Calculated properties

Within PBEsol on r2SCAN geometries, Cr solute in HfB2 (hafnium diboride) [P6/mmm] (rich limits set by the pure elements or spontaneous vacancies, ignoring other compounds) (remark: the same calculation in r2SCAN missed its lab check; may not be converged with the cell's size; this route is in doubt) is found to have an equilibrium activation energy for diffusion by the Hf vacancy mechanism, relative to its most stable site (Hf-rich limit) of 10.53 eV and an activation energy for Hf-vacancy-mediated diffusion at equilibrium under B-rich conditions, referenced to the most stable site of 7.30 eV.
Within r2SCAN+rVV10, a shorted capacitor of polar (Pca21) Hf0.5Zr0.5O2 (001) on Ti-ended TiN(111) and under Au(111) (8 cation planes thick, ordered alloy, rock-salt TiN and fcc Au strained to fit the film, abrupt single-domain model, polarization counted from cubic fluorite, polarized toward the top interface, at the interface that the polarization points toward) (remark: not checked against measurements; an electrode reconstructed; the film reconstructed here) is found to have a distance between the film's outermost cation plane and the first electrode plane of 2.61 angstrom, a buckling of the first electrode layer of 0.39 angstrom, an areal Bader charge density of the nearer half of the electrode of -3.07 e/nm², a mean O Bader charge (outermost O sites of the film) of -1.27 e and a furthest extent of the film's oxygen beyond its last cation layer towards the electrode of 0.05 angstrom.
Within HSE06, Hf on Al's site next to Hf on Al's site in wurtzite AlN [P63mc] (charge -1, spin 1/2, about Cs symmetry, nucleus: Al with 4 N at 1.80 to 1.90 Å, 3.2 Å from the atom with the most spin, mean of 2 alike) (remark: the isotropic part lacks core polarization) is found to have a smallest-magnitude principal value of the ²⁷Al hyperfine tensor of 14.4 MHz, an intermediate-magnitude principal value of the ²⁷Al hyperfine tensor of 14.7 MHz and a ²⁷Al principal hyperfine constant Aii (largest in magnitude) of 18.0 MHz.
the gas-phase ligand exchange Ru(acac)2(CO)2 + BH3 → RuH(acac)(CO)2 + BH2OC(CH3)(CHC(CH3)(O)) (acac: acetylacetonate) was studied in PBE0-D3(BJ)//ωB97X-D3(BJ) (remark: not checked against measurements), where its enthalpy change at 298 K from the separated reactants to the singlet activated complex of step 2 of 2 equals -62.4 kJ mol⁻¹.
AlI3 adsorbed on Al-terminated θ-CuAl2(001) precovered with 2.2 Me-amd per nm² (1.83 nm² cell, Me-amd: N,N'-dimethylacetamidinate) was studied in rev-vdW-DF2 (remark: the layer rearranges into a higher form than its reference, and a lower one may exist; the layer has a lower arrangement that the search missed), where its net adsorbate charge (Bader partitioning of the electron density) equals -1.14 e, its adsorption-induced work function shift Δφ equals 1.12 eV and its top harmonic vibrational frequency of the adsorbed species equals 298 cm⁻¹.
monolayer HfSSe on monolayer SnS2, Se-Hf-S from the bottom, in AbC AbC stacking (sites lettered from the bottom, anions in capitals, strained to a common lattice) was studied in rev-vdW-DF2 with spin-orbit coupling (remark: not checked against measurements), where its valence band maximum at the Γ point with respect to the top-surface vacuum level equals -5.789 eV, its share of the VBM partial charge density in layer 1 from the bottom equals 0.00 %, its share of the VBM partial charge density in layer 2 from the bottom equals 100 %, its CBM at M vs. vacuum (top surface) equals -5.408 eV, its contribution of layer 1 from the bottom to the conduction band minimum equals 66 % and its contribution of layer 2 from the bottom to the conduction band minimum equals 34 %.
Within HISS, interstitial O in amorphous Ga-Zn oxide (Ga:Zn = 1:1) (mean over sites) (remark: a learned potential made the glass; not checked against measurements; a lower hop is often missed) is found to have a lowest single-hop barrier (charge -2, the spare oxide ion moves on) of 0.90 eV.
Within ωB97M-V/C-PCM//B3LYP-D4, H3PO4-mediated In–N bond scission in the InN model cluster InF2(H2O)-NHIn(OH)2(H2O) in water (3 further explicit waters, etchant at 1 mol/L, a path on which the metal first binds the new group) (remark: this method missed its lab check; the change with temperature is unreliable; the metal has fewer neighbors than in many solids, so may react far more easily than its film; the metal may hold too few waters; ωB97M-V's barriers on metals are below measured ones; forms with a further bridge, which can be much lower, were left out) is found to have a log10 k (Eyring, per bond, k in s⁻¹, 80 °C, 1 M etchant) of -1.6 and a log10 k (Eyring, per bond, k in s⁻¹, 160 °C, 1 M etchant) of 0.8.
A surface W atom (bonded to 10 W, and to C and Al of the adsorbate; 0.1 Å above the adsorbate-free surface's top heavy atom; one of 2 alike) beside intact adsorbed AlEt3 on bare W(110) slab (coverage 0.88 per nm²) was studied in RPBE ΔSCF on r2SCAN+rVV10 geometries (remark: its lab check passed, but had no case like this; at best metastable, as a reacted form is lower), where its W 4f7/2 core-level binding energy relative to EF (calibrated against one experimental peak) equals 31.12 eV and its W 4f7/2 binding energy shift relative to the substrate peak equals -0.27 eV.
An O atom (bonded to 3 Ga; 2.77 Å from the defect) at interstitial H (charge +1; as a hydroxyl; nearest metals Ga at 2.3 Å, Ga at 2.5 Å, Ga at 2.5 Å, Ga at 2.7 Å and Ga at 3.2 Å) in amorphous In-Ga oxide (In:Ga = 1:5) was studied in HSE06 on r2SCAN geometries (remark: such values missed their lab check; a learned potential made the glass), where its ¹⁷O quadrupolar coupling constant C_Q equals 5.44 MHz.
Within r2SCAN+rVV10 with HSE06 band edges, Pt on Sb's site in BiSbTe3 [P2/m] (an ordered alloy, in the growth that favours it most, with chemical potentials relative to the elements of -1.14 eV for Pt and -0.23 eV for Sb) (remark: an unsure finite-size correction; not checked against measurements) is found to have a formation energy (charge +1, Fermi level at VBM) of 1.02 eV, a formation energy (charge 0, Fermi level at VBM) of 1.42 eV, a formation energy (charge -1, Fermi level at VBM) of 1.76 eV and a formation energy with the Fermi level at midgap of 1.32 eV.
C on Si's site next to F on C's site in 4H-SiC [P63mc] (on the hexagonal site of Si and the quasi-cubic site of C, and after taking an electron on the hexagonal site of C and the hexagonal site of Si, net spin 1 μB at charge -2 and 0 μB at charge -3, in a metastable form at charge -3) was studied in HSE06 (remark: one charge is never the lowest (negative U); such values missed their lab check), where its E_rel (q = -2, from the q = -3 geometry) equals 0.45 eV, its Huang–Rhys factor on the q = -2 potential energy surface, starting from the q = -3 structure equals 9.8, its ħΩ (charge -2, -2/-3 configuration coordinate) equals 40 meV, its E_rel (q = -3, from the q = -2 geometry) equals 0.47 eV, its Huang–Rhys factor on the q = -3 potential energy surface, starting from the q = -2 structure equals 11 and its ħΩ (charge -3, -2/-3 configuration coordinate) equals 38 meV.
Within r2SCAN+rVV10, Zr(NMe2)4 adsorbed on Si(111), with one CH3 on each top Si atom (coverage 0.87 per nm², intact) is found to have a shortest nonbonded H···H distance between adsorbate and surface of 2.32 angstrom and a largest change in Zr–N bond distance upon adsorption of 0.014 angstrom.
the transition state of the gas-phase silylation Ta(N(CH3)2)5 + SiH2Cl2 → Ta(N(CH3)2)4(SiHCl2) + HN(CH3)2 (singlet path, step 1 of 2) was studied in ωB97X-D3(BJ), where its magnitude of the imaginary wavenumber equals 1270 cm⁻¹ and its Hirshfeld fragment charge (first reactant) equals 0.33 e.
Zn2SnO4 (P4122) with Hf on 12.5% of the Zn sites (3.1×10²¹ cm⁻³) (periodic array of neutral dopants, site beside 6 O, at the undoped r2SCAN lattice, site symmetry 1, no spin-orbit coupling) was studied in TASK on r2SCAN geometries (remark: not checked against measurements; another form is close in energy, and other methods may prefer it), where its mean height above the valence-band top of the Hf d level resonant with the conduction band equals 6.31 eV, its lowest energy of the hafnium d level in the conduction band, referenced to the top of the valence band equals 5.31 eV, its high-energy edge of the hafnium d level in the conduction band, measured from the top of the valence band equals 7.43 eV, its occupancy of the Hf d level in the conduction band equals 0.0 % and its weight on the Hf site of the Hf d level in the CB equals 44 %.
Within r²SCAN, a Ga atom (bonded to 5 O; 3.36 Å from the defect) (the higher in coupling of 2 such) at an O vacancy holding one H (charge -1; as H on metal; the missing O was bonded to 2 In and 2 Ga; nearest metals In at 1.8 Å, Ga at 2.0 Å, In at 2.1 Å, Ga at 2.5 Å and Ga at 3.7 Å) in amorphous In-Ga oxide (In:Ga = 1:2) (remark: such values missed their lab check; a learned potential made the glass; metals trap two of the electrons, and in HSE06 such forms are almost never as stable as charge +1) is found to have a C_Q(⁷¹Ga) of -10.0 MHz and a η (EFG) of 0.82.
one strontium atom on an unsupported 1H-phase NbS2 monolayer with one sulfur vacancy on the upper side (where it lands from below) was studied in rev-vdW-DF2, where its Sr Bader charge equals 1.52 e, its Hirshfeld magnetic moment of Sr equals 0.00 μ_B, its spin moment of the whole cell (N↑ − N↓) equals 0.0 μ_B, its nearest-neighbor Sr–S distance equals 2.75 angstrom and its nearest-neighbor Sr–Nb distance equals 3.75 angstrom.
An O atom (bonded to 2 In and 2 Zn; 2.99 Å from the defect) at interstitial H (charge +1; as a hydroxyl; nearest metals Zn at 2.3 Å, Zn at 2.4 Å, Zn at 2.5 Å, Zn at 2.6 Å and Zn at 3.1 Å) in a-In-Zn-O (cation ratio In:Zn = 1:5) was studied in LAK on r2SCAN geometries (remark: such values missed their lab check; a learned potential made the glass; the sign means little, as η is near 1), where its ¹⁷O quadrupolar coupling constant C_Q equals -2.20 MHz.
The reaction N(surface) + H2O(g) + 1/2 H2(g) → O(surface) + NH3(g) on initially bare ZrN(100), after replacing 2.4 N per nm² by O (0.84 nm² cell) was studied in r2SCAN+rVV10 (remark: not checked against measurements), where its mean reaction energy between zero coverage and this coverage equals -0.33 eV and its coverage-averaged reaction energy, 1.2 nm⁻² → this coverage equals -0.29 eV.
Ca_Ti at the (0001) I2 stacking fault in Ti (titanium) [P63/mmc] was studied in r²SCAN (remark: this method probably overstates the magnetism), where its μ(Ca) at the nearest site to the fault plane equals 0.02 μ_B.
Within r²SCAN, hydrogen at an interstitial site next to a substitutional sulfur impurity (H_i–S_C) in cubic diamond (carbon) (in its lowest form at each charge) is found to have a lowest principal elastic dipole moment at charge -1 and EF = Ev (positive sign: defect expands the lattice) of 14.7 eV, a middle eigenvalue of the elastic dipole tensor, charge state -1, EF at the valence band maximum (positive for lattice expansion) of 21.8 eV and a largest elastic dipole eigenvalue at charge -1, Fermi energy at the valence-band maximum (positive if the lattice expands) of 62.4 eV.
The reaction Ga* + 3 F* + SiBr4(g) → Ga vacancy + GaF2Br(g) + SiFBr3(g) at a top Ga atom (originally bonded to 5 F) on GaF3(01-12) at its fivefold site (2.01 nm² cell) was studied in RPBE//r2SCAN+rVV10 (remark: r2SCAN+rVV10 missed its lab check on which materials etch), where its ΔE_rxn per atom removed (overall reaction) equals 1.27 eV.
the reaction NiCp(NO)* → Ni(cyclo[CCHCHCHCH])(NO)* + H* on Ni/Si-terminated NiSi(111) precovered with 5.2 Cl per nm² (1.16 nm² cell) was studied in harmonic transition-state theory on RPBE//rev-vdW-DF2 (remark: the layer rearranges into a higher form than its reference, and a lower one may exist; the barrier may be too high, as the path starts above the reactants' lowest state; the search may have missed a lower arrangement of the layer; may be too fast, as any rise to the separated fragments isn't counted; the reactant is unbound in this method, so this means little), where its log10 of the rate constant of the forward reaction in s⁻¹ at 200 °C equals -10.0, its log10 of the rate constant of the forward reaction in s⁻¹ at 300 °C equals -5.9 and its log10 of the rate constant of the forward reaction in s⁻¹ at 400 °C equals -3.0.
Within rev-vdW-DF2, the band of the C-C stretch of CH2 bonded to C and Ru (mixed with the C-C stretch of CH3 bonded to C; one mode per cell) at the reacting site after the step Ru(dmbd)(CO)3 → Ru(dmbd)(CO)2* + CO* (dmbd = 2,3-dimethylbutadiene) on bare molybdenum (110) substrate (1.1 nm² cell) (remark: such values missed their lab check in r2SCAN+rVV10; the product may have lower forms) is found to have a band position (harmonic approximation) of 1257 cm⁻¹.
An O atom (of a hydroxyl; neighbours Ga at 1.88 Å (which has 4 O), Zn at 2.07 Å (5 O); H at 0.969 Å; 0.97 Å from the defect) at interstitial H (charge +1; as a hydroxyl; nearest metals Ga at 2.4 Å, Zn at 2.5 Å, Ga at 2.8 Å, Zn at 2.9 Å and Ga at 3.1 Å) in amorphous In-Ga-Zn-O (In:Ga:Zn = 3:2:1) was studied in LAK with a full core hole on r2SCAN geometries (remark: such values missed their lab check; a learned potential made the glass), where its change in oxygen K-edge X-ray absorption onset energy from that of the same atom without the defect equals 1.18 eV and its O K-edge XAS centroid shift vs. the same atom in the defect-free structure equals 0.49 eV.
Within HSE06 ΔSCF, a Ga atom (bonded to 3 O at 1.83 to 1.89 Å and 1 N at 1.91 Å; bonded to the added N; 2.7 Å into the amorphous InGaZnO4 from the interface) at an O vacancy with added N (charge 0; spin moment 1 μB; 1.3 Å into the amorphous InGaZnO4 from the interface) in a stack of amorphous InGaZnO4 capped with amorphous SiO2 (remark: atoms' shifts narrowly missed their lab check; one small model of the interface; the mean of any spin-split line) is found to have a ΔBE (Ga 2p, same atom, with defect minus without) of -0.04 eV.
Within LDA, P21/c monoclinic HfO2 in which N occupies 3.12% and H occupies 3.12% of the anion sites (stress-free, Hf32O60N2H2 cell) (remark: not checked against measurements) is found to have a direction-averaged optical permittivity of 5.10.
gaseous CaS (name: calcium monosulfide) was studied in G0W0@ωB97X-D3(BJ)//ωB97X-D3(BJ), where its EB of occupied level 1 (numbered from the HOMO, degenerate levels grouped) equals 6.6 eV.
Al-on-Si substitution near the SiO2/polar Al0.25Ga0.75N interfaces (1.7 Å into the amorphous SiO2 from interface 1, the metal face, (0001), of Al0.25Ga0.75N against SiO2, at a site bonded to 4 O) was studied in HSE06 (remark: one site in one model; involves a charge at which the stack's own anions bond to each other; this method missed its lab check), where its E(+1/0) − EV, with EV of Al0.25Ga0.75N equals 0.64 eV, its depth of the (+1/0) level below the Al0.25Ga0.75N conduction band minimum equals 3.08 eV, its thermodynamic transition level ε(+1/0) relative to the valence band maximum of amorphous SiO2 equals 1.64 eV and its thermodynamic transition level (+1/0), energy below the conduction band minimum of amorphous SiO2 equals 5.83 eV.
cleavage of the Ru(CO)4–pyridine dative bond in gas-phase Ru(CO)4(py), giving Ru(CO)4 + pyridine (py: pyridine) was studied in B2GP-PLYP-D3(BJ)//ωB97X-D3(BJ) (remark: not checked against measurements), where its D_0 equals 1.18 eV.
A scandium substitutional on indium (ScIn) in InAl3P4 [P-43m] (an ordered alloy) was studied in r²SCAN, where its QTAIM charge of the Sc atom with the defect in the 0 charge state equals 1.73 e.
An O atom (neighbours Ga at 1.88 Å (which has 5 O), In at 2.19 Å (6 O), In at 2.22 Å (6 O), In at 2.29 Å (6 O)) in amorphous In-Ga-Zn-O (In:Ga:Zn = 2:1:3) (defect-free, quenched sample 5, 1 eV broadening, energy scale calibrated to ZnO's measured peak) was studied in LAK with a full core hole on r2SCAN geometries (remark: such values missed their lab check; a learned potential made the glass), where its onset energy of the oxygen K-edge NEXAFS spectrum at the 0.25 Mb level equals 532.02 eV, its intensity-weighted mean energy of the O K-edge absorption (528–548 eV) equals 538.60 eV, its O K-edge XANES peak energy (peak 1 of 2) equals 533.8 eV and its O K-edge absorption peak energy (2nd of 2 peaks) equals 539.6 eV.